r2SCAN+rVV10 run on stepped silicon (001)-(2×1) surface, nonrebonded SB edge structure, all other surface sites capped by H, reaction PH2* + H* → PH* + H2(g) (elimination from an adsorbed fragment; the group's H leaves with the other site's H, and its P atom bonds to that site) at two neighbouring atoms of a step's edge (Si-PH2 and Si-H), 4.73 nm² supercell (remark: not checked against measurements) finished: activation barrier = 2.28 eV, reverse reaction barrier relative to the adsorbed product state = 1.13 eV
transition-state theory on rev-vdW-DF2//r2SCAN+rVV10 run on amorphous Al2O3 with 7.2 OH per nm², tetrakis(dimethylamido)hafnium adsorbed on a full inhibitor layer of bis(dimethylamino)dimethylsilane (bound by SiMe2(NMe2)2 + H* → SiC4H12N* + C2H7N; 1.8 per nm²), less one molecule per cell,, 1.11 nm² cell, gas at 10 Pa (remark: not checked against measurements; crowded by its periodic images; one patch of a glass that a learned potential made; the slab has a lower form; with estimated vibrations) finished: log₁₀ of the equilibrium fractional surface coverage of the undissociated molecule at 250 °C, reactions excluded = -7.1
r2SCAN+rVV10 run on HfO2(-111) (monoclinic, hydroxylated, 2.3 terminal OH nm⁻² + 2.3 bridging OH nm⁻²), surface Hf atom (bonded to 6 O, and to N of the adsorbate; 1.8 Å below the adsorbate-free surface's top heavy atom; one of 2 alike) beside the adsorbed product of the step O-Hf(NMe2)3* + O3 → O-Hf(NMe2)2(NMeCH2-OOOH)* (earlier: Hf(NMe2)4 binds at O-H and loses NMe2 as HNMe2), areal coverage of 0.76 per square nanometer (remark: the product may have lower forms) finished: shortest Hf–O bond = 2.08 Å, longest Hf–O bond length = 2.27 Å, d(Hf–N_ads) = 2.41 Å
RPBE//PBE0-D3(BJ) run on gas-phase reaction SiI2(CH3)2 → SiI2CH2 + CH4 (remark: not checked against measurements) finished: 298 K enthalpy of reaction = 193.9 kJ mol⁻¹
r2SCAN ΔSCF on r2SCAN+rVV10 geometries run on bare w-ZnO(10-10), C atom (in C9H24HfN3; bonded to 3 H and N; one of 3 alike) of the adsorbed product of the step Hf(NEtMe)4 → Hf(NEtMe)3* + NEtMe*, areal coverage of 0.75 per square nanometer (remark: its lab check passed, but had no case like this; the product may have lower forms) finished: C 1s XPS peak position on a binding-energy scale zeroed at the adsorbate-free surface's vacuum level and calibrated with one measured line = 290.77 eV
ωB97M-V without VV10//ωB97X-D3(BJ) run on gaseous GaMe2(AsH3), name: (arsine)dimethylgallium (remark: not checked against measurements) finished: static isotropic electronic polarizability α_iso = 16.3 Å³
HSE06 on r2SCAN geometries run on InGaZnO4 in a low-density amorphous state at 4.75 g/cm³, O atom (bonded to 2 Ga and 1 Zn at 1.83 to 2.04 Å), defect-free quenched configuration #4 (remark: such values missed their lab check; a learned potential made the glass) finished: ¹⁷O QCC (C_Q) = -4.82 MHz
harmonic transition-state theory on optB88-vdW//rev-vdW-DF2 run on Ta(CH3)(ads) → Ta(CH2)(ads) + H(ads) on Si-terminated TaSi2(10-12) (remark: the same calculation in rev-vdW-DF2 missed its lab check on barriers; the barrier may be too low, as DFT didn't follow the whole path) finished: log10 of the forward rate constant in s⁻¹ at 200 °C = 1.4, log10 of the forward rate constant in s⁻¹ at 300 °C = 3.2, log10 of the forward rate constant in s⁻¹ at 400 °C = 4.4, log₁₀(k_−1/s⁻¹), reverse step, per site with θ = 1 for each reacting adsorbate, T = 300 °C = 6.7
PBE0-D3(BJ)/SMD//B3LYP-D4 with no outer waters run on aqueous conversion of [Hf(C6H4O2)(OH)4]²⁻ (octahedral, singlet, ligand bound by 2 phenolic O) to [Hf(C6H4O2)(OH)4(H2O)]²⁻ (pentagonal bipyramidal, singlet, ligand bound by 2 phenolic O), balanced by liquid water; ligand, in any protonation state: catecholate (remark: not checked against measurements) finished: standard ΔG at 25 °C = 35.7 kJ mol⁻¹
HSE06 ΔSCF on r2SCAN+rVV10 geometries run on gaseous bismuth trichloride (BiCl3), Cl atom (bonded to Bi; one of 3 alike), single molecule in vacuum (remark: its lab check passed, but lacked some of these elements) finished: Cl 2p3/2 BE (vs. E_vac, one-point calibration to experiment) = 205.37 eV, Cl 2p3/2 XPS chemical shift referenced to the Cl atom bonded to H in the free HCl molecule = -2.02 eV
optB88-vdW on rev-vdW-DF2 geometries run on bare Mo(110) surface, ordered monolayer of the phosphonic acid C12H11O3P (R-PO(OH)2 → RPO3H* + ½ H2, R = biphenyl-4-yl), packing density 4.09 molecules/nm², 2 per supercell (remark: not checked against measurements; noisy by about 0.05 eV) finished: work function of the bare surface = 4.85 eV
HSE06 ΔSCF on r2SCAN+rVV10 geometries run on Si0.5Ge0.5(100)-(2×1), with one H on each dimer atom, C atom (in CH3; bonded to 3 H, and to Si of the surface) of reacted CH2 (turned into CH3 (with H from the slab, on Si)), coverage 0.82 per nm² (remark: not checked against measurements; one random arrangement of the alloy; other products may be lower) finished: ΔBE(C 1s) vs. gas-phase CH4 (reference C bonded to 4 H) = -2.08 eV